HfZr3Bi4 in Pmmn, As substituting for Bi (site 1 of 3), 1 in 16
functional: r2SCAN+rVV10
density of states within about 0.4 eV of the Fermi level: 0.535 states/eV per atom

RhLaSi₃ in #107, Ga at the Si position (5-fold site), 16.7% Ga doping
functional: rev-vdW-DF2
density of states within about 0.4 eV of the Fermi level: 0.324 states/eV per atom

LaNiSiN in P4/nmm, neutral La vacancy, 32-atom cell
functional: HSE
density of states within about 0.4 eV of the Fermi level: 0.311 states/eV per atom

VMn₇B₈ in #5, near pair
functional: r²SCAN
density of states within about 0.4 eV of the Fermi level: 0.387 states/eV per atom
spin polarisation near the Fermi level: 12.73 %
net spin moment of the cell: 30.02 μB
largest spin moment on one atom: 2.374 μB
interaction energy of the pair (negative for attraction): -0.281 eV

Ti2Mo2SeTe7 in P3m1
functional: optB88-vdW
density of states within about 0.4 eV of the Fermi level: 0.393 states/eV per atom

ZnZrSc₂ in #123, neutral Sc antisite on the Zr site, 32-atom supercell
functional: LDA
density of states within about 0.4 eV of the Fermi level: 1.110 states/eV per atom

Co₄NbZr in #216, neutral Nb vacancy, 24-atom supercell
functional: r²SCAN
density of states within about 0.4 eV of the Fermi level: 1.029 states/eV per atom
spin polarisation near the Fermi level: -22.14 %
net spin moment of the cell: 19.02 μB
largest spin moment on one atom: 1.746 μB

Y8Si3Te3Se in R-3m, neutral Te vacancy, 30-atom cell
functional: r²SCAN
density of states within about 0.4 eV of the Fermi level: 0.445 states/eV per atom

TaCoGe in Pnma
functional: r²SCAN
density of states within about 0.4 eV of the Fermi level: 0.471 states/eV per atom

LaNi6Si4 in P-6m2, neutral Ni vacancy (12-fold site), 33-atom cell
functional: r2SCAN+rVV10
density of states within about 0.4 eV of the Fermi level: 0.556 states/eV per atom

FeTiZr₃Hf₂Se₂ in #8
functional: mBEEF
density of states within about 0.4 eV of the Fermi level: 0.723 states/eV per atom

In₈AuNi₃ in #72
functional: r²SCAN
density of states within about 0.4 eV of the Fermi level: 0.447 states/eV per atom

AgFeZr₄ in #124
functional: HSE
density of states within about 0.4 eV of the Fermi level: 0.788 states/eV per atom

Mg2Y3Au2AgIn in Cm, Cu substituting for Au, 1 in 6
functional: GGA-PBEsol
density of states within about 0.4 eV of the Fermi level: 0.673 states/eV per atom

VHf₃O₈ in #12
functional: GGA-PBEsol
density of states within about 0.4 eV of the Fermi level: 0.299 states/eV per atom
spin polarisation near the Fermi level: 98.43 %
largest spin moment on one atom: 0.864 μB

In₃Cu₂ in #164, neutral Cu vacancy, 30-atom supercell
functional: GGA-PBEsol
density of states within about 0.4 eV of the Fermi level: 0.354 states/eV per atom

PdIr₂Zr in #123, Hf at the Zr position, site fraction 1/8
functional: GGA-PBEsol
density of states within about 0.4 eV of the Fermi level: 0.674 states/eV per atom

Ti2SbTe2 in R-3m, neutral Te interstitial, 35-atom cell
functional: vdW-DF-C09
density of states within about 0.4 eV of the Fermi level: 0.734 states/eV per atom

Al₆CoRu₅ in #123, neutral Ru vacancy (site 3 of 3), 24-atom supercell
functional: HISS
density of states within about 0.4 eV of the Fermi level: 0.393 states/eV per atom

Ca2Pd3Ag in R-3m, neutral Ag-on-Pd antisite, 24-atom cell
functional: vdW-DF2
density of states within about 0.4 eV of the Fermi level: 0.379 states/eV per atom

Ni₄MgSb in #216, Ag at the Mg position, site fraction 1/4
functional: LDA
density of states within about 0.4 eV of the Fermi level: 1.028 states/eV per atom

ordered Hf₀.₅Ti₀.₅N in #166, neutral Ti antisite on the Hf site, 28-atom supercell
functional: HSE
density of states within about 0.4 eV of the Fermi level: 0.338 states/eV per atom

AgAl in P-3
functional: HSE12
density of states within about 0.4 eV of the Fermi level: 0.157 states/eV per atom

Sn₃Y₅ in #140
functional: LDA
density of states within about 0.4 eV of the Fermi level: 1.062 states/eV per atom